Calculated properties

low-cristobalite SiO₂(101) with 4.9 single silanol groups per square nanometre, reaction O-SiH2(NHtBu)* + O3 → O-SiH(NHtBu)(OOOH)* (oxidant's insertion; following O-H* + SiH2(NHtBu)2 → O-SiH2(NHtBu)* + tBuNH2; the grafted Si is bonded to one O of the surface), periodic surface cell, 1.63 nm²
functional: r2SCAN+rVV10
zero-point vibrational contribution to the activation energy out of the adsorbed precursor state: -0.05 eV
ΔE_ZPE of the TS with respect to the separated reactants: -0.02 eV
zero-point vibrational contribution to ΔE_ads in the pre-reaction state: 0.03 eV
change in the product's energy relative to the separated reactants on including ZPE: 0.16 eV

the gas-phase addition WOF4 + SiH3N(CH3)2 → W(N(CH3)2)(SiH3O)F4
functional: transition-state theory with Eckart tunneling on ωB97M-V//ωB97X-D3(BJ)
remark: not checked against measurements; may be far slower at low pressure
log10 of the high-pressure-limit rate constant (cm³ molecule⁻¹ s⁻¹) at 100 °C: -18.9
log10 of the high-pressure-limit rate constant (cm³ molecule⁻¹ s⁻¹) at 200 °C: -18.3
log10 of the high-pressure-limit rate constant (cm³ molecule⁻¹ s⁻¹) at 300 °C: -17.9
log10 of the high-pressure-limit rate constant (cm³ molecule⁻¹ s⁻¹) at 400 °C: -17.6